Simulation summary

## titanium nitride (TiN) (space group Fm3̄m), Ir interstitial (Irᵢ)
RPBE on r2SCAN geometries results
remark: not checked against measurements
solution energy of Ir relative to bulk Ir: 10.08 eV

## Nb dissolved interstitially in amorphous silicon nitride SiN:H with 20% H, total charge +2, E_F halfway between the band edges, sample mean over cells with the metal at each cell's lowest-energy site
PBEsol on r2SCAN geometries results
remark: not checked against measurements; the glass is a bond-switching model
solution energy relative to bulk Nb: 2.57 eV
formation energy with μ_Nb set to the energy of an isolated Nb atom: -5.13 eV

## Hf(NMe2)4 adsorbed on Pt(111), with a quarter layer of O in fcc hollows (2×2), associative (non-dissociative) adsorption at 0.94 nm⁻²
rev-vdW-DF2 results
remark: not checked against measurements; partly dissociated, with a bond stretched by over 18%; at best metastable, as a reacted form is lower in r2SCAN+rVV10; a bond of the surface opens
ΔE_ads (negative means binding): -2.68 eV

## free-standing (100) slab of antipolar orthorhombic (Pbca) HfO₂ with 7 cation layers, 10.0 x 5.2 x 5.0 Å reference cell for hkl, uncovered surfaces
r2SCAN+rVV10 results
remark: not checked against measurements
CN_eff (cation layer 7 from the higher-E_vac side): 5.4

## Si(CH3)3(OCH(CH2N(CH3)2)(CH3)) adsorbed on Cu(111)
rev-vdW-DF2 results
shortest N-Cu distance (adsorbate N, surface Cu): 2.26 Å
longest C-C bond length in the adsorbate: 1.54 Å
maximum C–N bond distance in the adsorbate: 1.49 Å
C–O bond length in the adsorbate: 1.42 Å
O–Si bond length in the adsorbate: 1.67 Å
maximum Si–C bond distance in the adsorbate: 1.88 Å

## (101)-oriented alpha-cristobalite SiO₂ with 4.9 Q3 Si-OH surface sites per nm², band of the Si-O stretch of OH bonded to Si (mixed with the bend of OH bonded to Si; motion of the slab's own bonds; the higher in wavenumber of 2 such; 6 modes per cell) at the reacting site before the step O-HfCl3* + Me2NNH2 → O-HfCl2(NHNMe2)* + HCl (earlier: HfCl4 binds at O-H and loses Cl as HCl), in-plane cell area of 1.6 nm²
r2SCAN+rVV10 results
remark: such values missed their lab check in r2SCAN+rVV10
harmonic wavenumber of the lowest mode in the band: 906 cm⁻¹
harmonic wavenumber of the highest mode in the band: 991 cm⁻¹
ω_harm for an E-field along the surface normal: 923 cm⁻¹
infrared absorption wavenumber (harmonic approx., in-plane field): 950 cm⁻¹

## silicon carbide (SiC) (space group P6₃mc), Mg_Si at the Si core of the basal-plane 90° Shockley partial dislocation, 4H polytype, Burgers vector 1/3⟨1-100⟩, line along ⟨11-20⟩, glide plane (0001), core structure: glide set, with the single-period reconstruction, one defect per 12.3 Å of line
HSE06 on r2SCAN geometries results
remark: not checked against measurements
(0/-1) transition level above the bulk valence band maximum for the defect in bulk material: 0.68 eV
(-1/-2) transition level above the bulk valence band maximum for the defect in bulk material: 1.15 eV

## bare p(2x2) Ge(100) slab with buckled Ge–Ge dimers, band of the symmetric N-C stretch of CH3 bonded to N (the higher in wavenumber of 2 such; 3 modes per cell) at the reacting site after the step Hf(NMe2)4 → Hf(NMe2)3* + NMe2*, in-plane cell area of 1.3 nm²
r2SCAN+rVV10 results
remark: not checked against measurements; the product may have lower forms
per-cell infrared absorption intensity for light polarized normal to the surface: 48 km/mol

## Ga-vacancy defect near the interface of a pseudomorphically strained Al₀.₂₅Ga₀.₇₅N epilayer on GaN(0001), 1.0 Å inside GaN from its Ga-polar (0001) interface with Al₀.₂₅Ga₀.₇₅N (interface 1), bonded to 4 N
HSE06 hybrid DFT results
remark: one site in one model; this method missed its lab check
vertical CTL from q = -2 to q = -3 with respect to the GaN VBM: 2.91 eV
E(q = -3, geometry of q = -2) − E(q = -3, relaxed geometry): 0.69 eV
vertical CTL from q = -3 to q = -2 with respect to the GaN VBM: 1.68 eV
E(q = -2, geometry of q = -3) − E(q = -2, relaxed geometry): 0.53 eV
ΔQ between the relaxed geometries of charge states -2 and -3: 1.8 amu^½ Å

## CH₂C(CH₂)NH adsorbate on Al/Cu-terminated η2-CuAl(001) slab (axes b < c < a)
optB88-vdW//rev-vdW-DF2 results
remark: the same calculation in rev-vdW-DF2 missed its lab check
formation energy referenced to gas-phase CH₄, NH₃ and H₂: 1.39 eV

## diffusion of the interstitial N along the coincidence interface of RuAl(110) with N-terminated TiN(111), matched at 13:21 surface cells, rotated by 11.3°, TiN strained by 1.7% and -1.2%
r2SCAN meta-GGA results
remark: this method missed its lab check; an idealized interface
ΔE_seg (reference: same defect in bulk RuAl, negative = segregation favored): -0.19 eV

## amorphous indium zinc oxide with an atomic In:Zn ratio of 1:3, Zn atom (bonded to 4 O; 3.54 Å from the defect) at an O vacancy holding one H (charge -1; as H on metal; the missing O was bonded to 1 In and 3 Zn; nearest metals Zn at 1.3 Å, In at 2.0 Å, Zn at 2.1 Å, Zn at 2.3 Å and Zn at 3.1 Å)
r2SCAN meta-GGA results
remark: such values missed their lab check; a learned potential made the glass; it may ionize in a larger cell; metals trap two of the electrons, and in HSE06 such forms are almost never as stable as charge +1
⁶⁷Zn quadrupolar coupling constant C_Q: 17.2 MHz
quadrupolar asymmetry: 0.40

## (NH₂ + H)/Si(100)-(2×1) with one pair on every dimer and all pairs oriented alike along the row, band of the Si-N stretch of NH2 bonded to Si (2 modes per cell) at the reacting site before the step N-H* + Hf(NEtMe)4 → N-Hf(NEtMe)3* + HNEtMe, in-plane cell area of 1.2 nm²
DFT (PBEsol) results
mean length of the bonds involved in the stretch: 1.751 Å

## rhodium silicide (Rh₂Si) (space group Pnma), Co₂Si-type, b < a < c, uniaxial tension along [001], all other stress components relaxed
r2SCAN meta-GGA results
transverse strain along [100] at 1% tensile strain: -0.7 %
transverse strain along [100] at 2.5% tensile strain: -1.7 %
transverse strain along [100] at 5% tensile strain: -2.9 %
transverse strain along [100] at 7.5% tensile strain: -3.7 %
transverse strain along [100] at 10% tensile strain: -4.3 %
transverse strain along [100] at 12.5% tensile strain: -4.6 %

## the reaction AlH(CH3)F* → Al(CH3)F* + H* on Al/Ru-terminated RuAl(110)
rev-vdW-DF2 results
remark: this method puts whole depositions too far uphill
reaction energy relative to isolated adsorbed species, without coadsorbate interactions: 0.10 eV

## amorphous gallium zinc oxide with an atomic Ga:Zn ratio of 1:2, Zn atom (bonded to 4 O; 3.91 Å from the defect) at interstitial H (charge -1; as H on metal; nearest metals Zn at 1.6 Å, Zn at 1.7 Å, Zn at 2.0 Å, Zn at 2.7 Å and Zn at 3.4 Å)
HSE06 on r2SCAN geometries results
remark: such values missed their lab check; a learned potential made the glass; usually not the lowest form at this charge
⁶⁷Zn quadrupolar coupling constant C_Q: -19.0 MHz

## α-alumina (space group R3̄c), Ge at the Al position (GeAl), total spin moment of 0 μB in the -1 charge state and 1 μB in the -2 charge state
HSE06 hybrid DFT results
remark: one charge is never the lowest (negative U); from an extrapolated curve; such values missed their lab check
relaxation energy in charge state -2, from the equilibrium geometry of charge state -1: 1.83 eV
Huang–Rhys factor for lattice relaxation after the charge-state change -1 → -2, evaluated in charge state -2: 61

## InGaZnO4 (space group P2/m), W on In's site next to Zn on Ga's site, Ga and Zn ordered in rows, charge 0, spin 1, on the In site with 6 O at a mean 2.19 Å, about Cs symmetry, nucleus: Ga with 5 O at 1.86 to 2.16 Å, 3.6 Å from the atom with the most spin
HSE06 hybrid DFT results
remark: sensitive to the k-mesh; rough, as it's sensitive to the k-mesh; the isotropic part lacks core polarization
⁶⁹Ga principal hyperfine coupling constant (smallest in magnitude): 11.6 MHz
⁶⁹Ga A-tensor eigenvalue of intermediate magnitude: 11.6 MHz
largest-magnitude principal value of the ⁶⁹Ga hyperfine tensor: 13.5 MHz

## gaseous AsOI, name: iodooxoarsenic
G0W0@ωB97X-D3(BJ)//ωB97X-D3(BJ) results
remark: not checked against measurements
binding energy of occupied level 7, counted from the highest, with levels of like energy grouped: 21.9 eV
binding energy of occupied level 8, counted from the highest, with levels of like energy grouped: 29.9 eV

## amorphous indium gallium oxide with an atomic In:Ga ratio of 1:2, O atom (of a hydroxyl; neighbours Ga at 1.85 Å (which has 4 O), In at 2.35 Å (6 O), In at 2.49 Å (6 O); H at 1.013 Å; 1.01 Å from the defect) at interstitial H (charge +1; as a hydroxyl; nearest metals Ga at 2.4 Å, In at 2.8 Å, Ga at 2.8 Å, In at 3.0 Å and Ga at 3.1 Å)
r2SCAN meta-GGA results
remark: such values missed their lab check; a learned potential made the glass
electric quadrupole coupling constant C_Q of the O-17 nucleus: -4.54 MHz
quadrupolar asymmetry: 0.45

## amorphous indium gallium oxide with an atomic In:Ga ratio of 2:1, O atom (bonded to 2 In and 1 Ga; 3.05 Å from the defect) at an O vacancy holding two H (charge 0; as two H on metals; the missing O was bonded to 1 In and 2 Ga; nearest metals Ga at 2.0 Å, Ga at 2.1 Å, In at 2.4 Å, In at 2.9 Å and Ga at 3.6 Å)
HSE06 on r2SCAN geometries results
remark: such values missed their lab check; a learned potential made the glass
electric quadrupole coupling constant C_Q of the O-17 nucleus: 4.85 MHz

## A-type lanthanum oxide, F at the O position next to an O vacancy defect (FO–VO), charge -1, spin 1, on the O site with 6 La at a mean 2.73 Å and the O site with 4 La at a mean 2.39 Å, about Cs symmetry, nucleus: La with 7 O at 2.32 to 2.75 Å, 6.62 Å from the atom with the most spin, mean of 2 alike
DD-PBE0 on HSE06 geometries results
remark: hardly checked against measurements for such a metal; the orbital term is left out, and may be large; the isotropic part lacks core polarization
isotropic part of the ¹³⁹La hyperfine tensor: 8.29 MHz
¹³⁹La dipolar hyperfine term A_dip (A∥ = A_iso + 2A_dip): -0.15 MHz

## Br (one atom) on suspended graphene with a 21.8° tilt boundary of pentagons and heptagons
HSE06-D3(BJ) on r2SCAN+rVV10 geometries results
remark: barely checked against measurements; a lower site may be missing
binding energy at the most stable site (relative to the free atom, positive if bound): 0.63 eV
energy relative to ½ Br₂, at its deepest site: 0.52 eV
change in adsorption energy from the pristine sheet to the deepest site, negative if more strongly bound: -0.04 eV

## Zn-doped InAlP₂ (P-4m2, 3.12% of Al sites substituted, 3.4×10²⁰ cm⁻³), chemically ordered alloy, periodic neutral impurities, r2SCAN lattice of the undoped host, spin-orbit coupling neglected
LAK on r2SCAN geometries results
remark: not checked against measurements
cell volume times rms matrix element of the dopant potential between valence states separated by 0.48 Å⁻¹ and lying 0.17 eV from the band edge: 140 eV Å³

## a-InGaZnO (In:Ga:Zn = 1:1:2), O atom (bonded to 2 In and 1 Zn; 3.90 Å from the defect) at interstitial H (charge -1; as a hydroxyl; nearest metals Zn at 2.4 Å, In at 2.6 Å, In at 2.7 Å, Ga at 2.9 Å and Zn at 2.9 Å)
LAK on r2SCAN geometries results
remark: such values missed their lab check; a learned potential made the glass; it may ionize in a larger cell; metals trap two of the electrons, and in HSE06 such forms are almost never as stable as charge +1; includes a lasting rearrangement of the glass
electric quadrupole coupling constant C_Q of the O-17 nucleus: 3.34 MHz

## O vacancy capturing one H in amorphous Ga-Sn-O (Ga:Sn = 1:1), Fermi energy set to the CBM, with respect to ½O₂ and ½H₂
r2SCAN meta-GGA results
remark: a learned potential made the glass; not checked against measurements
standard deviation of the formation energy over sites, charge state +1: 0.38 eV

## Pca2_1 HfO₂ (100) slab in vacuum (6 cation layers), clean 1×2 slab, polar direction c, 1 V_O and 2 substitutional Sm on Hf sites per 51 Å² cell, dopants in cation layer 2 (surface = 1)
r2SCAN+rVV10 results
remark: not checked against measurements
average change in bond vectors upon doping, cation layer 1 counted from the surface near the dopants: 0.43 Å
average change in bond vectors upon doping, cation layer 2 counted from the surface near the dopants: 0.37 Å
average change in bond vectors upon doping, cation layer 3 counted from the surface near the dopants: 0.11 Å
average change in bond vectors upon doping, cation layer 4 counted from the surface near the dopants: 0.03 Å
average change in bond vectors upon doping, cation layer 5 counted from the surface near the dopants: 0.01 Å
average change in bond vectors upon doping, cation layer 6 counted from the surface near the dopants: 0.01 Å

## the gas-phase dissociation Y(NH2)(OEt)2 → Y(NH2)(OEt) + OEt
PBE0-D3(BJ)//ωB97X-D3(BJ) results
remark: not checked against measurements; a structure keeps a stray imaginary mode
bond strength (BDE, 0 K): 4.55 eV

## aqueous cleavage of the Al-N bond of Al(OH)₂(H₂O)-NHAl(OH)₂(H₂O) (a cluster model of AlN) by oxalic acid, 3 additional explicit waters, etchant concentration 1 mol/L, via initial coordination of the entering group to the metal
ωB97M-V/C-PCM//B3LYP-D4 results
remark: this method missed its lab check; the change with temperature is unreliable; the metal has fewer neighbors than in many solids, so may react far more easily than its film; the metal may hold too few waters; ωB97M-V's barriers on metals are below measured ones; forms with a further bridge, which can be much lower, were left out
log10 of the per-bond transition state theory rate in s⁻¹ at 80 °C in 1 M etchant: 2.5

## W (space group Pm-3n), Rh migration by the interstitial mechanism
RPBE on r2SCAN geometries results
remark: the same calculation in r2SCAN missed its lab check
E_saddle,max − E_sub: 6.84 eV

## polar orthorhombic (Pca21) HfO2 with Y on 12.5% of the cation sites and W on 6.25% of the cation sites, stress-free, one quasi-random Hf26Y4W2O64 cell, uniform polarization reversal with the polar and spacer layers swapping roles
r2SCAN meta-GGA results
remark: not checked against measurements
end-point energy difference of the switching path (final minus initial) at fixed dopant arrangement: 4.2 meV per formula unit
½ΔP on switching, c-axis component: 46.0 μC cm⁻²

## V_O–H pair near the Al₂SiO₅/GaN(0001) heterointerface, GaN(0001)/a-Al₂SiO₅, Ga face, interface 1, distance 0.8 Å into a-Al₂SiO₅
HISS results
remark: one site in one model; a lower structure may be missing; the passivant doesn't stay bonded at the defect; not checked against measurements
final-minus-initial energy of the passivation reaction, exchanging atoms with molecular H₂, at E_F = E_v + E_g/2 of GaN: -0.93 eV